Formula & Case & Functional & Remark & Result \\
\hline
an isolated pair of neutral As and Re atoms & lowest electronic state found, head-on collision, by centre-of-mass energy & scalar-relativistic r²SCAN & not checked against measurements; lacks spin-orbit coupling, which matters here & r$_{min}$ at 1 eV 1.780 Å; r$_{min}$ at 3 eV 1.716 Å; r$_{min}$ at 10 eV 1.585 Å; r$_{min}$ at 30 eV 1.399 Å; r$_{min}$ at 100 eV 1.139 Å; r$_{min}$ at 300 eV 0.902 Å \\
boron–gold neutral-atom pair in isolation & lowest state found, impact parameter b = 0, vs. E$_{cm}$ & scalar-relativistic PBE0 & not checked against measurements & r$_{min}$ at 1000 eV 0.427 Å; r$_{min}$ at 3000 eV 0.2794 Å \\
tungsten–lead neutral-atom pair in isolation & lowest state found, impact parameter b = 0, vs. E$_{cm}$ & scalar-relativistic CCSD(T) & not checked against measurements & r$_{min}$ at 300 eV 1.034 Å \\
lithium–tungsten neutral-atom pair in isolation & lowest state found, impact parameter b = 0, vs. E$_{cm}$ & scalar-relativistic CCSD(T) & not checked against measurements; lacks spin-orbit coupling, which matters here & r$_{min}$ at 10 eV 1.247 Å; r$_{min}$ at 30 eV 0.995 Å; r$_{min}$ at 100 eV 0.741 Å \\
krypton–cadmium neutral-atom pair in isolation & lowest state found, impact parameter b = 0, vs. E$_{cm}$ & scalar-relativistic PBE0 & not checked against measurements & r$_{min}$ at 1 eV 2.562 Å; r$_{min}$ at 3 eV 2.179 Å; r$_{min}$ at 10 eV 1.796 Å; r$_{min}$ at 30 eV 1.482 Å; r$_{min}$ at 100 eV 1.166 Å; r$_{min}$ at 300 eV 0.917 Å \\
nickel–hafnium neutral-atom pair in isolation & lowest state found, impact parameter b = 0, vs. E$_{cm}$ & scalar-relativistic ωB97M-V & not checked against measurements; lacks spin-orbit coupling, which matters here & r$_{min}$ at 1 eV 1.729 Å; r$_{min}$ at 3 eV 1.635 Å; r$_{min}$ at 10 eV 1.468 Å; r$_{min}$ at 30 eV 1.278 Å; r$_{min}$ at 100 eV 1.051 Å \\
fluorine–tellurium neutral-atom pair in isolation & lowest state found, impact parameter b = 0, vs. E$_{cm}$ & scalar-relativistic LDA & not checked against measurements & r$_{min}$ at 1 eV 1.453 Å; r$_{min}$ at 3 eV 1.408 Å; r$_{min}$ at 10 eV 1.304 Å; r$_{min}$ at 30 eV 1.151 Å; r$_{min}$ at 100 eV 0.938 Å; r$_{min}$ at 300 eV 0.706 Å \\
manganese–iridium neutral-atom pair in isolation & lowest state found, impact parameter b = 0, vs. E$_{cm}$ & scalar-relativistic LDA & not checked against measurements & r$_{min}$ at 300 eV 0.849 Å; r$_{min}$ at 1000 eV 0.642 Å; r$_{min}$ at 3000 eV 0.4645 Å \\